Computed values

DFT-LDA predicts that tetragonal AuPt (space group P4/nmm, #129) has a DOS near EF (about ±0.2 eV) of 0.978 states/eV per atom, an average electron speed at the Fermi level of 3.793 10⁵ m/s and a relative energy E_rel vs. the CuPt-type polymorph of -5.17 meV per atom. rSCAN predicts that Y4SiSeS2 (space group P2/m) has a DOS near EF (about ±0.2 eV) of 0.327 states/eV per atom. GGA-PBEsol gives orthorhombic ordered CeZnAl2Si0.5Ge0.5 (space group Amm2, #38) a DOS near EF (about ±0.2 eV) of 1.555 states/eV per atom, a spin polarization ratio near the Fermi energy of 45.36 % and a largest on-site spin moment of 0.380 μB. HSE gives tetragonal PbTa3 (space group P4/mmm, #123) a DOS near EF (about ±0.2 eV) of 0.398 states/eV per atom and an average electron speed at the Fermi level of 4.428 10⁵ m/s.